Computed values

Formula, Symmetry, System, Functional, Remark, Result
cubic CuSc5Se8, "F-43m, no. 216", -, hybrid DFT (HSE06), -, density ρ 4.458 g cm⁻³; mean nearest-neighbour distance 2.566 Å; a 11.11 Å; average nearest-neighbor distance around Se (CN = 4) 2.666 Å
trigonal BiZnSrH, "P3m1, no. 156", "(11-20) surface, 6.7 Å film", hybrid DFT (HSE06), -, extent of the slab's atomic coordinates along the surface normal 6.272 Å; closest atom–atom distance 1.634 Å
trigonal ordered ZrTa0.5Nb0.5N2, "P3m1, no. 156", "neutral niobium monovacancy, 32-atom cell, from the pure elements", DFT (PBEsol), -, ΔEf 2.9 eV
monoclinic GaIn2Al3P4As2, "Cm, no. 8", -, MACE-MPA-0 (machine-learned potential), -, atomic volume 23 Å^3/atom
orthorhombic MoV, "Pmmn, no. 59", "tantalum dopant on a vanadium site (next to 8 Mo and 6 V), 25% Ta", LDA (VWN), -, electronic density of states near the Fermi level (within about 0.4 eV) 0.840 states/eV per atom
tetragonal ordered Hf0.25Zr0.75IrSb, "P-42m, no. 111", -, PET-OMat-S (machine-learned potential), -, atomic volume 22 Å^3/atom
rhombohedral Ti2WZr2C5, "R-3m, no. 166", "phosphorus dopant on a carbon site (next to 6 Ti), 1 in 20", r2SCAN+SOC, -, electronic density of states near the Fermi level (within about 0.4 eV) 0.243 states/eV per atom
orthorhombic CdGeAsP, "I2_12_12_1, no. 24", -, DFT (PBEsol), -, "median photon energy of the optical transitions 3.012 eV; energy of mixing ΔE_mix (reference states: CdGeP2 and CdGeAs2, both in space group I-42d) 5.712 meV atom⁻¹"
tetragonal LaCaS2, "P4/mmm, no. 123", "(110) surface, 11.5 Å film", optB88-vdW, doubtful: it includes the strain energy of another functional's geometry, specific surface energy 0.7 J m⁻²
cubic Rh3Ca4H12, "Im-3m, no. 229", "oxygen dopant on a hydrogen site (1-fold site), 1 in 24", DFT (PBEsol), -, electronic density of states near the Fermi level (within about 0.4 eV) 0.100 states/eV per atom
monoclinic ordered In0.6Ga0.4As0.8Sb0.2, "Cm, no. 8", "(010) surface, 6.4 Å film", vdW-DF3-opt2, doubtful: it includes the strain energy of another functional's geometry, specific surface energy 0.6 J m⁻²
Cu5Sn, Cmmm, "(100) surface, 7.6 Å film", r2SCAN+SOC, doubtful: it includes the strain energy of another functional's geometry, specific surface energy 1.3 J m⁻²
monoclinic ReMoS4, "C2/m, no. 12", -, DFT (LDA), -, electronic density of states near the Fermi level (within about 0.4 eV) 0.443 states/eV per atom
orthorhombic SnGe5, "Cmc2_1, no. 36", "(110) surface, 12.3 Å film, hydrogen-capped", TM, -, VBM depth below vacuum 4.4 eV
4Ha-niobium diselenide, -, "tellurium dopant on a selenium site (site 3 of 4), 1 in 24", GFN1-xTB (tight binding), doubtful: it relaxed to a cell whose proportions differ from the given one's by over 8%, electronic density of states near the Fermi level (within about 0.4 eV) 1.099 states/eV per atom
tetragonal NiRuW2, "I4/mmm, no. 139", "(100) surface, 5.7 Å film", MS1, -, calculated electronic band gap 0.0 eV
tetragonal ZrPS, "P4/nmm, no. 129", "(100) surface, 8.9 Å film", DFT (LDA), -, calculated electronic band gap 0.0 eV
Ga4TaNb3O16, C2, -, DFT (PBEsol), -, "energy of mixing ΔE_mix (reference states: GaTaO4 and GaNbO4, both in space group P2/c) -0.159 meV atom⁻¹"
SnPtS3Se, Cm, "neutral S-on-Se antisite, 36-atom cell, from the pure elements", r2SCAN+D3(BJ)-ATM, -, ΔEf -0.3 eV
Ni5InTe, P4/mmm, "neutral In vacancy, 28-atom cell, from the pure elements", PET-OMAD-S (machine-learned potential), -, ΔEf 2.8 eV
tetragonal InIr4Y5, "P4/mmm, no. 123", "(110) surface, 7.1 Å film", r2SCAN+SOC, -, work function 3.6 eV
Rb2TiF5, Immm, "(010) surface, 6.3 Å film", DFT (PBEsol), -, work function 2.8 eV
trigonal ZrY2N3, "P-3m1, no. 164", "(10-10) surface, 8.7 Å film", DFT (PBEsol), -, electronic density of states near the Fermi level (within about 0.2 eV) 0.362 states/eV per atom
monoclinic Y6Se2S3, "C2/m, no. 12", -, DFT (PBEsol), -, electronic density of states near the Fermi level (within about 0.4 eV) 0.589 states/eV per atom
ZrTiSi4, P-1, "(010) surface, 15.1 Å film", HSEsol, -, electronic density of states near the Fermi level (within about 0.2 eV) 0.246 states/eV per atom
tetragonal RhTi2, "I4/mmm, no. 139", "gold dopant on a rhodium site, 1 in 9", DFT (PBEsol), -, electronic density of states near the Fermi level (within about 0.4 eV) 0.660 states/eV per atom
tetragonal InSc6YN8, "P4/mmm, no. 123", -, DFT (r2SCAN), -, a 4.591 Å; c lattice constant 9.156 Å
Mo2S2SeTe, -, sheet, GW (G0W0@r2SCAN), -, calculated width of the largest electronic gap close to EF 2.218 eV; calculated E_gap (HOMO-LUMO) 2.218 eV
trigonal Ga3RhSc3Si2, "P31m, no. 157", "lanthanum dopant on a scandium site, 1 in 9", MACE-MPA-0 (machine-learned potential), -, substitution energy 0.6 eV
tetragonal PbSr2BaO5, "P-42m, no. 111", -, B3LYP, doubtful: it includes the strain energy of another functional's geometry, "energy of mixing ΔE_mix (reference states: Ba3PbO5 and Sr3PbO5, both in space group P-43m) 6.629 meV atom⁻¹"
tetragonal CuAg3, "P4/mmm, no. 123", "(110) surface, 6.0 Å film", DFT (PBEsol), -, work function 4.5 eV
tetragonal Ga7AuLa2, "P-4m2, no. 115", "neutral lanthanum monovacancy, 30-atom cell, from the pure elements", PET-OMat-S (machine-learned potential), -, ΔEf 3.0 eV